IrPt in P4/nmm; PET-OMat-S (machine-learned potential); volume: 15 Å³ per atom
hexagonal CdWN₂ in #186; PET-OMat-S (machine-learned potential); volume: 12 Å³ per atom
cubic Ru₃Rh in #221; GGA-PBEsol; volume: 13 Å³ per atom
cubic ZrZn₃ in #221; GGA-PBEsol; volume: 16 Å³ per atom
TiNi2 in Cmcm, +1% uniaxial strain along [010]; MEAM (force field) (remark: doubtful: it relaxed to a cell whose proportions differ from the given one's by over 8%); volume: 13 Å³ per atom
orthorhombic Sr₂CdSb₂ in #36, uniaxial strain ε = -0.5% along [001]; r²SCAN; volume: 34 Å³ per atom
orthorhombic Hf₃CN₂ in #71; BEEF-vdW; volume: 12 Å³ per atom
CoAu2CuSn2 in Immm, -0.75% uniaxial strain along [100]; HSE (remark: not the ground state; doubtful); volume: 18 Å³ per atom
TaW2MoP4 in P3m1; HISS; volume: 14 Å³ per atom
rhombohedral Li₂NbBiO₆ in #148; r²SCAN; volume: 11 Å³ per atom
Ti4GeSi in I422; GGA-PBEsol; volume: 15 Å³ per atom
orthorhombic Nb₄Mo₃Ni in #47; r²SCAN; volume: 16 Å³ per atom